Computed values

We ran LDA on CdZn3S4 [Amm2] (-0.8% biaxial strain in the (001) plane) and found that its volume per atom is 19.8 Å^3/atom.